First-principles data

Crystal	Symmetry	Case	Functional	Remark	Result
Zn$_8$Ge$_4$Si$_4$BiP$_{15}$	P1	(01-1) facet	DFT (r2SCAN)	may be polar	specific surface energy 0.94 J m-2
Zr$_8$TiNb$_7$C$_{16}$	P-1	-	DFT (r2SCAN)	-	bulk elastic modulus 268 GPa
K4Zr5O12	P-3m1	(10-12) surface	DFT (r2SCAN)	-	specific surface energy 1.01 J m-2
Ti2N	Cmcm	(001) surface, another cut	DFT (PBEsol)	-	WF 3.83 eV
Y$_2$MgTe	Cmcm	-	r²SCAN+rVV10	-	magnetic moment 0.00 μB/atom
LaAuO	P4/nmm	-	r²SCAN+rVV10	-	particle elongation (Gibbs–Wulff construction) 1; flatness of the crystal's equilibrium form 1.27; percentage area of the main crystallographic form in the equilibrium habit 43 %; average surface energy of the equilibrium crystal shape 0.91 J m-2; E$_{form}$ (5 nm NP) -2.256 eV per atom; sphericity of the Wulff shape 0.93
Y8As3S4	C2/m	(20-1) surface	DFT (r2SCAN)	-	specific surface energy 0.76 J m-2
Nb$_4$As$_3$	Cmcm	-	DFT (r2SCAN)	-	shear modulus 84 GPa; E 217 GPa
Ho$_2$Se$_3$ (holmium sesquiselenide)	Fddd	-	r²SCAN+rVV10	-	formation energy per atom -2.19 eV per atom
La$_3$Pd$_2$Cu$_3$	Cmcm	(001) facet	RPA, on RPBE's structures	-	E$_{ads}$(H) from the RPA -0.62 eV
BaPtBi	P-6m2	-	r²SCAN+rVV10	-	bulk elastic modulus 57 GPa
Zn$_3$O(SO$_4$)$_2$ (zinc oxysulfate)	P2$_1$/m	-	hybrid DFT (HSE06)	-	calculated band-gap energy 5.62 eV
ZrTeS	P2$_1$/m	(001) facet	r²SCAN+rVV10	-	WF 5.15 eV
ordered Ta$_{0.375}$Nb$_{0.625}$	P4/mmm	-	DFT (PBEsol)	-	ρ$_{calc}$ 11.89 g/cm³; ΔE vs. competing phases 3 meV atom⁻¹; electronic density of states at the Fermi level N(E$_F$) 1.44 per eV per atom
Ag$_3$PS$_4$ (silver tetrathiophosphate)	Pmn2$_1$	Pd-on-Ag substitution (Pd$_\text{Ag}$)	r²SCAN, against HSE06's band edges	-	donor level below the CBM 1.75 eV; energy separation between the deepest defect level and the nearest band edge 0.95 eV; dopant acceptor ionisation energy from the valence-band edge 1.29 eV
Ba3Bi4O12	Im-3m	(211) surface	DFT (r2SCAN)	-	WF 4.64 eV
LiCu$_7$Sb$_8$F$_{48}$	Fm-3m	-	DFT (r2SCAN)	-	ρ$_{calc}$ 3.73 g/cm³; ΔE vs. competing phases 59 meV atom⁻¹; cohesive energy (E$_{coh}$) 3.67 eV per atom
TaVO5	Pnma	-	r²SCAN+U	-	shear modulus 47 GPa; E 126 GPa
SiTeS	C2/m	-	DFT (r2SCAN)	-	formation energy per atom -0.40 eV per atom
Ni$_5$Pd$_4$	I4/mmm	(301) facet	RPBE	-	RPBE ΔE$_{ads}$(*H) -0.40 eV; RPBE ΔE$_{ads}$(*S) -1.68 eV; ΔE_H* − ΔE_S* (RPBE) 1.28 eV
orthorhombic antiperovskite Ca$_3$SiO	Pnma	N-on-O substitution (N$_\text{O}$)	the study of a defect (r²SCAN, against HSE06's band edges)	-	energy of formation of the defect with the Fermi energy at the gap centre, in the growth limit that favours it -0.46 eV
Y$_4$Se$_7$	P-42m	(100) facet	r²SCAN+rVV10	-	specific surface energy 0.71 J m-2
Pt2AuIn4	R-3m	(10-11) surface	PET-MAD, on structures that it relaxed and DFT didn't	on (10−11), next to Au and Pt	H$_2$ dissociation final-state energy E$_{FS}$ (adjacent fragments, ML potential energies and geometries) 0.06 eV
Ca$_2$GaSnN	P2$_1$/m	(012) facet	DFT (r2SCAN)	-	specific surface energy 0.54 J m-2
rocksalt vanadium monohydride	Fm-3m	(100) facet	DFT (r2SCAN)	-	WF 3.99 eV
Hf$_2$Ti$_3$Ge$_4$	Pnma	-	DFT (r2SCAN)	-	shear modulus 95 GPa; E 235 GPa
Zn2SnGeN4	Pmn21	-	hybrid DFT (HSE06)	-	calculated E$_g$^dir 1.98 eV; ρ$_{calc}$ 6.36 g/cm³
Sr3Ga2As4	C2/c	(10-1) surface	r²SCAN+rVV10	-	specific surface energy 0.58 J m-2
Zn$_3$Al$_2$Se$_6$	C2	-	r²SCAN+rVV10	-	ρ$_{calc}$ 4.69 g/cm³; ΔE vs. competing phases 16 meV atom⁻¹; cohesive energy (E$_{coh}$) 3.52 eV per atom
MgNiSi2	P21/m	(11-2) surface	BEEF-vdW, on RPBE's structures	-	E$_{ads}$(H) from BEEF-vdW -0.38 eV
ZrAl$_2$ (zirconium dialuminide)	Fd-3m	(100) facet	DFT (r2SCAN)	-	specific surface energy 1.84 J m-2
VNi	P4/mmm	-	DFT (r2SCAN)	-	calculated band-gap energy 0.00 eV